With DFT-PBEsol, we obtain for a (001) film of FeCoNi (about 11 Å thick (on the ordered crystal's own axes), with Mn for the outermost Fe) a work function φ of 4.2 eV.

Calculations on the (100) surface plane of BaPd2Al (space group Pmmn, no. 59) (8.6-Å-thick slab) with v2-sregTM yield a work function φ of 3.1 eV.